According to r2SCAN, LaY3Ni4O10 (Pm) has a formation energy from the elements of -2.59 eV/atom. At the mBEEF level, Rb2PBr5 (I4mm, #107) (remark: doubtful: it includes the strain energy of another functional's geometry) shows a formation energy from the elements of -1.23 eV/atom. According to HSE06, MnGaSn (I4/mmm, #139) (remark: doubtful: it includes the strain energy of another functional's geometry) has a formation energy from the elements of 0.07 eV/atom. At the PET-MAD-S 1.6 (machine-learned potential) level, HfZr3Pd2 (P4mm, #99) shows a formation energy from the elements of -0.50 eV/atom. At the mBEEF level, BaAg2F12 (P-4m2, #115) (remark: doubtful: it includes the strain energy of another functional's geometry) shows a formation energy from the elements of -1.54 eV/atom. According to rev-vdW-DF2, AsSb2P3 (Cm, #8) has a formation energy from the elements of 0.10 eV/atom. According to r2SCAN, Cu2Ge (P4/nmm, #129) has a formation energy from the elements of 0.08 eV/atom. At the HSE06 level, Cu2LaSbO2SSe (Imm2) shows a formation energy from the elements of -1.49 eV/atom.